V_F in α-CaF2 (M_tot = 0 μ_B at q = +1, M_tot = 1 μ_B at q = 0) was studied in DD-r2SCAN (remark: such values missed their lab check), where its emission width at 0 K (hole capture at charge 0) equals 0.65 eV.

Within DFT-r2SCAN, NbSi2 [P6222] (C40 structure, in shear on (0001) along [01-10], other stresses relaxed) is found to have a strain normal to the plane (at 1.4% shear strain) of 0.0 %, a strain normal to the plane (at 3.5% shear strain) of 0.1 %, a strain normal to the plane (at 7% shear strain) of 0.2 %, a strain normal to the plane (at 10.5% shear strain) of 0.5 %, a strain normal to the plane (at 14% shear strain) of 1.0 % and a strain normal to the plane (at 17.5% shear strain) of 1.6 %.

In-doped polar orthorhombic ZrO2 (Pca2₁) with In on 6.25% of cation sites and charge-compensating vacancies on 1.56% of O sites ((111)-oriented film at +2% biaxial strain, single Zr30In2O63 special quasirandom structure, lowest unconstrained polarization-switching path found for 32 formula units) was studied in r2SCAN+rVV10, where its volume per cation site (at the transition state) equals 34.55 Å³ and its calculated band gap (at the transition state) equals 3.92 eV.

An N atom (in C6H17HfN2O; bonded to 2 C and Hf) of the adsorbed product of the step O-Hf(NEtMe)3* + H2O → O-Hf(NEtMe)2(OH)* + HNEtMe (earlier: Hf(NEtMe)4 binds at O-H and loses NEtMe as HNEtMe) on amorphous InGaZnO4 with 6.9 OH groups/nm² (adsorbed at an areal density of 0.86/nm²) was studied in PBEsol ΔSCF on r2SCAN+rVV10 geometries (remark: its lab check passed, but had no case like this; one small patch, and a learned potential made the glass; the surface is metastable, as it has a lower form; the product may have lower forms), where its core-level N 1s binding energy (from the vacuum level of the adsorbate-free surface, calibrated to one measured line) equals 401.96 eV.

Within r2SCAN ΔSCF on r2SCAN+rVV10 geometries, a Cl atom (in Cl3Si; bonded to Si; one of 6 alike) of the adsorbed product of the step Si2Cl6 → SiCl3* + SiCl3* (SiCl3 = trichlorosilyl) on bare GaAs(110) (coverage 0.74 per nm²) (remark: its lab check passed, but had no case like this; the product may have lower forms) is found to have a core-level Cl 2p3/2 binding energy (from the vacuum level of the adsorbate-free surface, calibrated to one measured line) of 204.31 eV.

Within r2SCAN with half a core hole, an O atom (of a hydroxyl; neighbours In at 2.12 Å (which has 5 O), In at 2.25 Å (6 O), In at 2.44 Å (6 O); H at 1.042 Å; 1.04 Å from the defect) at interstitial H (charge +1; as a hydroxyl; nearest metals In at 2.6 Å, In at 2.6 Å, In at 2.7 Å, In at 2.7 Å and In at 2.8 Å) in amorphous oxide with a metal composition of In:Ga:Zn = 5:1:3 (broadening width 1 eV, energies corrected to reproduce the experimental peak in ZnO) (remark: not checked against measurements; a learned potential made the glass) is found to have a peak cross-section of the O K-edge absorption (1st of 3 peaks) of 0.87 Mb, a peak cross-section of the O K-edge absorption (2nd of 3 peaks) of 0.72 Mb and a peak cross-section of the O K-edge absorption (3rd of 3 peaks) of 1.56 Mb.

Au/Cu(110) (single adatom, 3% biaxial compression) was studied in transition-state theory on RPBE with r2SCAN+rVV10's prefactor (remark: not checked against measurements), where its rate per path of hopping in the second easiest direction (25 °C) equals 12 s⁻¹, its rate per path of hopping in the second easiest direction (100 °C) equals 2300 s⁻¹, its rate per path of hopping in the second easiest direction (250 °C) equals 860000 s⁻¹ and its rate per path of hopping in the second easiest direction (400 °C) equals 2.3e+07 s⁻¹.

Within ωB97M-V//ωB97X-D3(BJ), the gas-phase dissociative ionization e⁻ + SbCl3(NMe3) → SbCl2(NMe3) + Cl⁺ + 2 e⁻ (remark: not checked against measurements) is found to have a thermochemical threshold energy at 0 K of 16.47 eV.

Within RPBE on r2SCAN geometries, vacancy-assisted germanium migration in TaN [P-6m2] (substitutional on the N site, paired with V_N) (remark: not checked against measurements; activation energies built on it missed their lab check) is found to have a migration barrier (within the (001) plane) of 4.18 eV, a upper bound on the migration barrier (in all three dimensions) of 7.19 eV and a top of the highest hop in which the guest moves (above the lowest guest-vacancy pair) of 3.48 eV.

The band of the antisymmetric S-O stretch of O bonded to Hf and S (one mode per cell) at the reacting site after the step OH* + MeSO3H → O3SMe* + H2O on (-111) facet of monoclinic HfO2 hydroxylated to 2.3 terminal and 2.3 bridging OH sites per nm² (cell area 1.3 nm²) was studied in rev-vdW-DF2 (remark: not checked against measurements; the product may have lower forms), where its infrared intensity (per cell, field normal to the surface) equals 7.1 km/mol.

Zn migration by the vacancy mechanism in Ta2C [P-3m1] (on Ta's site, paired with a vacancy of Ta) was studied in PBEsol on r2SCAN geometries (remark: the same calculation in r2SCAN missed its lab check), where its activation energy of diffusion at a fixed vacancy concentration equals 2.74 eV.

Within r2SCAN+rVV10, the ligand transfer F* + Ga(NMe2)3 → NMe2* + GaF(NMe2)2, which hands NMe2 to a top Mg atom (originally bonded to 5 F) on (110)-oriented MgF2 surface (1.58 nm² surface cell) is found to have a zero-point correction to the activation barrier (from the adsorbed state) of -0.02 eV, a zero-point correction to the transition-state energy (relative to the separated reactants) of -0.03 eV, a zero-point correction to the adsorption energy before reaction of -0.01 eV and a zero-point correction to the reaction energy (from the separated reactants to the separated products) of -0.03 eV.

Within RPBE on rescaled rev-vdW-DF2 geometries, an interstitial F impurity in the subsurface of Mo(321) (stepped) (adsorbate density 10.8 F nm⁻² (6/cell), lowest-energy subsurface position of the weakest-bound atom for depths down to 2.15 Å, remaining adsorbates on the surface) (remark: the same calculation in rev-vdW-DF2 missed its lab check on pure metals) is found to have an energy relative to F on the surface of 4.78 eV.

Within DFT-r2SCAN, an In atom (bonded to 5 O; 2.64 Å from the defect) at an O vacancy with one H 3.7 Å away (charge -1; as H on metal; the missing O was bonded to 1 In, 1 Ga and 1 Zn; the metals nearest to the vacant site are In at 2.2 Å, In at 2.6 Å, Ga at 3.3 Å, Zn at 3.6 Å and Ga at 3.8 Å) in amorphous In-Ga-Zn oxide (In:Ga:Zn = 2:1:1) (remark: such values missed their lab check, which had only other elements; a learned potential made the glass; it may ionize in a larger cell; metals trap two of the electrons, and in HSE06 such forms are almost never as stable as charge +1; includes a lasting rearrangement of the glass) is found to have a quadrupole coupling C_Q of ¹¹⁵In of -245 MHz and a field-gradient asymmetry η of 0.56.

CH3N(CH3)CHCH2 adspecies on the Al termination of NiAl(100) was studied in rev-vdW-DF2, where its shortest bond from adsorbate C to surface Al equals 2.03 Å, its shortest bond from adsorbate N to surface Al equals 2.09 Å, its C-C bond length within the adsorbate equals 1.54 Å and its longest C-N bond length within the adsorbate equals 1.55 Å.

The band of the C-C stretch of CH3 bonded to C (mixed with the C-C stretch of CH2 bonded to C and Si; one mode per cell) at the reacting site after the step O-H* + Si(nPr)(OMe)3 → O-Si(nPr)(OMe)2* + MeOH on amorphous SiO2 with 4.1 OH per nm² (1.5 nm² cell) was studied in r2SCAN+rVV10 (remark: not checked against measurements; one small patch, and a learned potential made the glass; the product may have lower forms), where its infrared intensity (per cell, field normal to the surface) equals 0.3 km/mol.

A C atom (in C2H5Zn; bonded to 2 H, C and Zn) of reacted ZnEt2 (split into C2H5Zn (on N) and C2H5 (on Si)) on bare β-Si3N4(10-10) (coverage 0.76 per nm²) was studied in HSE06 ΔSCF on r2SCAN+rVV10 geometries (remark: not checked against measurements; other products may be lower), where its core-level C 1s binding-energy shift (relative to C bonded to 2 H, C and Zn in gaseous ZnEt2) equals -0.48 eV.

The v_Mg-N_O complex in MgO [Fm-3m] (charge -1, spin 1, about C2v symmetry, nucleus: O with 6 Mg at 2.10 to 2.11 Å, 5.93 Å from the atom with the most spin, mean of 2 alike) was studied in PBEsol on HSE06 geometries, where its isotropic ¹⁷O hyperfine coupling a equals -0.24 MHz, its axial ¹⁷O hyperfine coupling b (A∥ = a + 2b) equals -0.37 MHz, its quadrupole coupling eQVzz/h of ¹⁷O equals -0.18 MHz and its net spin on the atom (in its Voronoi cell) equals 0.004 electrons.

Within DFT-HSE06, Ge on Al's site next to S on N's site in wurtzite AlN [P63mc] (in its lowest form at each charge) (remark: not checked against measurements) is found to have a lowest principal value of the elastic dipole (positive if it expands the crystal) (charge -1, Fermi level at the valence band top) of 27.3 eV, a middle principal value of the elastic dipole (positive if it expands the crystal) (charge -1, Fermi level at the valence band top) of 27.9 eV and a highest principal value of the elastic dipole (positive if it expands the crystal) (charge -1, Fermi level at the valence band top) of 32.1 eV.

W_Al in α-Al2O3 [R-3c] (M_tot = 0 μ_B at q = +3, M_tot = 1 μ_B at q = +2) was studied in DD-r2SCAN (remark: a lower state was found; such values missed their lab check), where its emission width at 0 K (hole capture at charge +2) equals 0.75 eV.

Within r2SCAN with semicore states, an O atom (bonded to 1 In, 1 Ga and 1 Zn at 1.81 to 2.00 Å) in amorphous oxide with a metal composition of In:Ga:Zn = 1:2:1 (quenched structure 5, no defects) (remark: such values missed their lab check; a learned potential made the glass) is found to have a quadrupole coupling C_Q of ¹⁷O of 5.31 MHz.

Within rev-vdW-DF2 + harmonic transition-state theory, inward diffusion of N at the Al-terminated Al3Ti(110) surface (the most weakly bound atom of an adsorbed layer of 5.7 N atoms/nm² (4 per cell), with the others left on the surface, from its most stable site on the surface to that up to 2.15 Å deep) (remark: not checked against measurements) is found to have a log10 of the rate constant in s⁻¹ (200 °C) of 8.2, a log10 of the rate constant in s⁻¹ (300 °C) of 9.0 and a log10 of the rate constant in s⁻¹ (400 °C) of 9.6.

Within r2SCAN+rVV10, the band of the bend of CH bonded to two C and Ru (the 2nd highest in wavenumber of 6 such; one mode per cell) at the reacting site after the step RuCp2 → Ru(C5H5)* + C5H5* on bare Rh(111) surface (cell area 1.0 nm²) (remark: such values missed their lab check in r2SCAN+rVV10; the product may have lower forms) is found to have a harmonic wavenumber of 1272 cm-1 and a harmonic wavenumber with D in place of H of 999 cm-1.

the decomposition of Si3H8* to SiH3SiH2* + SiH3* on Cl-covered Ni/Si-terminated NiSi(111) at 6.9 Cl/nm² (surface cell area 1.16 nm²) was studied in harmonic transition-state theory on r2SCAN+rVV10//rev-vdW-DF2 (remark: the same calculation in rev-vdW-DF2 missed its lab check on clean surfaces' barriers; an adsorbed state may be short-lived), where its log10 of the forward rate constant in s⁻¹ (200 °C) equals -9.9, its log10 of the forward rate constant in s⁻¹ (300 °C) equals -6.2 and its log10 of the forward rate constant in s⁻¹ (400 °C) equals -3.6.